Task: estimate the SevenNet-l3i5 (machine-learned potential) result for In2GaAlO6 [Cm].
Answer: cell volume per atom 12.4 Å^3/atom

Q: What does SevenNet-0 (machine-learned potential) give for Pb2ScBiO6 [P4/mmm]?
A: The cell volume per atom is 14.9 Å^3/atom.

Q: What does PBEsol give for CaTiB4C4 [P4/m]?
A: The cell volume per atom is 9.1 Å^3/atom.

Task: estimate the PBE result for CaAl2ZrO6 [I-42m].
Answer: cell volume per atom 10.1 Å^3/atom